Computed values

Q: What does r2SCAN on HSE06 geometries give for the (Hf(Al) + V(Al)) complex in corundum (Al2O3) (charge -1, spin 1/2, about C1 symmetry, nucleus: Al with 6 O at 1.88 to 1.94 Å, part of the defect, 3.66 Å from the atom with the most spin)?
A: The quadrupole coupling constant CQ(²⁷Al) is 3.77 MHz and the local spin population from Voronoi analysis is 0.000 electrons.

Q: What does HSE give for the point defect Be(Al) in w-AlN (charge 0, spin 1/2, about C3v symmetry, nucleus: Al with 4 N at 1.89 to 1.90 Å, 2.83 Å from the atom with the most spin)?
A: The quadrupole coupling constant CQ(²⁷Al) is 1.52 MHz, the asymmetry of the EFG tensor is 0.00, the local spin population from Voronoi analysis is -0.003 electrons, the s-orbital spin population in the atom's PAW sphere is 0.001 electrons, the p-orbital spin population in the atom's PAW sphere is -0.002 electrons and the d contribution to the site's PAW-sphere spin magnetisation is -0.001 electrons.